Ru(Me-amd)2(CO)2 adsorbed on Ru(0001) precovered with 23.9 B per nm², 1.59 nm² cell, Me-amd: N,N'-dimethylacetamidinate by optB88-vdW//rev-vdW-DF2 (remark: the same calculation in rev-vdW-DF2 missed its lab check on clean surfaces; the surface itself rearranges; the search may have missed a lower arrangement of the layer; the clean surface was searched harder than the layer; it binds differently on the clean surface) → change in adsorption energy from the clean surface (positive if weaker) 1.68 eV
NO/Rh(111) (methylcyclopentadienyl precoverage 1.9 nm⁻²), 1.57 nm² cell by optB88-vdW//rev-vdW-DF2 (remark: the same calculation in rev-vdW-DF2 missed its lab check on clean surfaces; the clean surface's cell may differ in width) → change in adsorption energy from the clean surface (positive if weaker) -0.12 eV